Simulation summary

ThBN (space group Cmcm, No. 63) / r2SCAN / density 10.56 g/cm³ / cohesive energy 6.98 eV/atom / states at Fermi level 0.267 per eV per atom
LuGeF7 (space group P63/m, No. 176) / r2SCAN / density 5.31 g/cm³ / energy above competing phases 29 meV/atom / cohesive energy 4.97 eV/atom
SrVSbO6 (space group P312, No. 149) / r2SCAN / density 4.80 g/cm³ / cohesive energy 5.26 eV/atom
LuPO4 (space group I41/a, No. 88) / r2SCAN / density 7.18 g/cm³ / energy above competing phases 78 meV/atom / cohesive energy 6.36 eV/atom; vs lab value: LuPO4 (I41/amd): density = 6.53 g/cm³
K2PtBr4 (space group P4/mmm, No. 123) / r²SCAN+rVV10 / density 4.33 g/cm³ / energy above competing phases 34 meV/atom / cohesive energy 3.25 eV/atom
Na2Au (space group I4/mcm, No. 140) / PBEsol / density 5.46 g/cm³ / states at Fermi level 0.30 per eV per atom
LuNiSi (space group Pnma, No. 62) / r2SCAN / density 9.11 g/cm³ / energy above competing phases -36 meV/atom / cohesive energy 5.42 eV/atom / states at Fermi level 0.46 per eV per atom
fresnoite (Ba2TiSi2O8) / PBEsol / density 4.47 g/cm³; vs lab value: density = 4.45 g/cm³ (fresnoite, single crystal, calculated from X-ray cell, X-ray density)
BaAgCu3S3 (space group Cmcm, No. 63) / r2SCAN / density 5.83 g/cm³ / energy above competing phases 82 meV/atom / cohesive energy 3.89 eV/atom
BaLaNi2P2 (space group P63/mmc, No. 194) / r2SCAN / density 6.12 g/cm³ / energy above competing phases 63 meV/atom / cohesive energy 4.76 eV/atom / states at Fermi level 0.29 per eV per atom
Li2CrCl6 (space group P-31m, No. 162) / r²SCAN+rVV10 / density 2.69 g/cm³ / energy above competing phases 108 meV/atom / cohesive energy 3.22 eV/atom / states at Fermi level 0.42 per eV per atom
Hf2Se3S3 (space group Pm) / r²SCAN+D4 / density 6.50 g/cm³ / energy above competing phases 14 meV/atom